Task: estimate the transition-state theory on ωB97M-V//r2SCAN+rVV10 result for the reaction Si-H* + Hf(NEtMe)4 → Si-NEtMe* + HfH(NEtMe)3 (Hf(NEtMe)4 = tetrakis(ethylmethylamido)hafnium) on SiO2(101) in the α-cristobalite phase functionalized with Si-H groups at 4.9 nm⁻² (1.63 nm² cell, gas at 10 Pa) (remark: r2SCAN+rVV10 missed its lab check on sticking probabilities; an unconfirmed saddle; with estimated vibrations).
Answer: Arrhenius activation energy of the reaction from the adsorbed state (250 °C) 0.40 eV, log10 of the rate constant of the reaction from the adsorbed state in s⁻¹ (250 °C) 4.9, log10 of the reverse rate constant in s⁻¹ (250 °C) 10.9 and log10 of the reaction probability per collision (250 °C) -7.4

Q: What does transition-state theory on rev-vdW-DF2//r2SCAN+rVV10 give for bis(2,4-dimethylpentadienyl)ruthenium adsorbed on bare Cu(111) surface (1.48 nm² cell, gas at 10 Pa) (remark: this method missed its lab check on desorption)?
A: The log10 of the equilibrium fractional coverage by the intact molecule, ignoring reactions (250 °C) is -5.5.

Task: estimate the transition-state theory on rev-vdW-DF2//r2SCAN+rVV10 result for the reaction [C2H6N]* + AlMe3 → Me* + [C2H6N]AlMe2 (AlMe3 = trimethylaluminium) at a full inhibitor layer of bis(dimethylamino)dimethylsilane (bound by SiMe2(NMe2)2 → SiC4H12N* + C2H6N*; 1.3 per nm²) on bare W(110) surface (1.48 nm² cell, gas at 10 Pa) (remark: not checked against measurements; from a constrained structure, not a true saddle; the top may be a constrained point on the way into the layer; with estimated vibrations).
Answer: Arrhenius activation energy of the reaction from the adsorbed state (250 °C) 0.38 eV, log10 of the rate constant of the reaction from the adsorbed state in s⁻¹ (250 °C) 6.0 and log10 of the reaction probability per collision (250 °C) -6.6

Task: estimate the HSE06-D3(BJ)//r2SCAN+rVV10 result for the reaction O-H* + Hf(NMe2)4 → O-Hf(NMe2)3* + HNMe2 (Hf(NMe2)4 = tetrakis(dimethylamido)hafnium) at a full inhibitor layer of dichlorodimethylsilane (bound by SiMe2Cl2 + H* → SiC2H6Cl* + HCl; 3.3 per nm²), less one molecule per cell, on non-crystalline HfO2 with 6.7 surface OH groups per square nanometer (1.19 nm² cell) (remark: not checked against measurements; one patch of a glass that a learned potential made).
Answer: reaction energy (from the separated reactants to the adsorbed products) -1.21 eV and reaction energy (from the separated reactants to the separated products) -1.15 eV

Task: estimate the optB88-vdW//r2SCAN+rVV10 result for the reaction [C2H4S2]H* + Ru(EtCp)2 → [C2H4S2]Ru(EtCp)* + EtCpH (Ru(EtCp)2 = bis(ethylcyclopentadienyl)ruthenium) at a full inhibitor layer of 1,2-ethanedithiol (bound by ethanedithiol + NH2* → C2H5S2* + NH3; 3.4 per nm²) on amorphous Si3N4 with surface densities of 4.3 NH2 and 4.3 NH per nm² (1.16 nm² cell) (remark: not checked against measurements; crowded by its periodic images; its edge-sharing tetrahedra may be unusually reactive; one patch of a glass that a learned potential made; the reference layer relaxed to a lower form; the slab has a lower form).
Answer: activation barrier (from the adsorbed state) 1.57 eV

Task: estimate the rev-vdW-DF2//r2SCAN+rVV10 result for the reaction O-[C6H11]* + HfCl4 → O-HfCl3* + [C6H11]Cl* at a full inhibitor layer of 3-hexyne (bound by hexyne + H* → C6H11*; 2.8 per nm²), less one molecule per cell, on wurtzite CoO(0001) with 5.7 bridging OH per nm² (a model of native cobalt oxide) (1.40 nm² cell) (remark: not checked against measurements; an unconfirmed saddle; this method nearly closes the oxide's gap).
Answer: transition-state energy (relative to the separated reactants) 0.09 eV and activation barrier (from the adsorbed state) 2.68 eV

Q: What does transition-state theory on optB88-vdW//r2SCAN+rVV10 give for diethylzinc adsorbed on a full inhibitor layer of (dimethylamino)trimethylsilane (bound by SiMe3(NMe2) + H* → SiC3H9* + C2H7N; 2.7 per nm²), less one molecule per cell, on amorphous Al2O3 with 7.2 OH per nm² (1.11 nm² cell, gas at 10 Pa) (remark: not checked against measurements; one patch of a glass that a learned potential made; the slab has a lower form; with estimated vibrations)?
A: The log10 of the equilibrium fractional coverage by the intact molecule, ignoring reactions (250 °C) is -2.1.

Q: What does transition-state theory on rev-vdW-DF2//r2SCAN+rVV10 give for the reaction Hf(NMe2)4 → Hf(NMe2)3* + NMe2* (Hf(NMe2)4 = tetrakis(dimethylamido)hafnium) at a full inhibitor layer of 1,3-diisopropylimidazol-2-ylidene (bound by IiPr → C9H15N2* + ½ H2; 1.9 per nm²) on bare Ru(0001) (1.57 nm² cell, gas at 10 Pa) (remark: not checked against measurements; from a constrained structure, not a true saddle; with estimated vibrations)?
A: The log10 of the rate constant of the reaction from the adsorbed state in s⁻¹ (250 °C) is -37.4.

Task: estimate the r2SCAN+rVV10 result for the reaction Y(MeCp)3 → C18H20Y* + H* (by C-H scission, with the H going to the surface's N; Y(MeCp)3 = tris(methylcyclopentadienyl)yttrium) on clean TiN(100) surface (1.16 nm² cell).
Answer: H-N distance at the transition state (a bond that the reaction forms) 1.23 Å, C-H distance at the transition state (a bond that the reaction breaks) 1.49 Å and lower bound on the transition state's imaginary frequency 1040 cm-1

Q: What does optB88-vdW//r2SCAN+rVV10 give for the reaction C5H9O* + H2 → C5H10O + H* at a full inhibitor layer of pivalic acid (bound by tBuCOOH → C5H9O* + O* + ½ H2; 2.6 per nm²) on bare Mo(110) (1.54 nm² cell) (remark: r2SCAN+rVV10 missed its lab check on layers' densities and losses)?
A: The reaction energy (from the separated reactants to the adsorbed products) is -0.41 eV, the reaction energy (from the separated reactants to the separated products) is 1.82 eV, the reaction energy (from the separated reactants to the separated products, with the surface annealed) is 1.67 eV and the desorption energy of the gaseous product is 2.23 eV.

Task: estimate the r2SCAN+rVV10 result for the reaction Mo(cht)(CO)3 → C10H7MoO3* + H* (by C-H scission; Mo(cht)(CO)3 = tricarbonyl(cycloheptatriene)molybdenum) on amorphous WO3 with an OH density of 4.1 nm⁻², as a model of native W oxide (1.46 nm² cell) (remark: this method missed its lab check on barriers; a higher saddle may lie on the way; an unconfirmed saddle; one patch of a glass that a learned potential made).
Answer: activation barrier (from the adsorbed state) 2.17 eV and transition-state energy (relative to the separated reactants) 1.21 eV

Task: estimate the transition-state theory on HSE06-D3(BJ)//r2SCAN+rVV10 (no better than guessing on published processes) result for the initial uptake of GeCl4 with no inhibitor on Cl-terminated Si0.5Ge0.5(100)(2×1) (one Cl per dimer atom) vs. amorphous SiO2 with 4.1 OH/nm² (precursor at 10 Pa) (remark: r2SCAN+rVV10 missed its lab check on sticking probabilities; first steps on ideal surfaces, not a film's selectivity; one patch of a glass that a learned potential made; the limits are for a further step that takes 1 s or no time; the reference surface relaxed to a lower form; the slab has a lower form; this approach missed its lab check on selectivity; uptake on Cl-terminated SiGe may be too low; uptake on SiO2 may be too high).
Answer: lower limit of log10 of the uptake rate on Cl-terminated SiGe over that on SiO2 (500 °C) -14.5, lower limit of log10 of the uptake rate on Cl-terminated SiGe over that on SiO2 (600 °C) -14.3, upper limit of log10 of the uptake rate on Cl-terminated SiGe over that on SiO2 (500 °C) -13.3 and upper limit of log10 of the uptake rate on Cl-terminated SiGe over that on SiO2 (600 °C) -11.7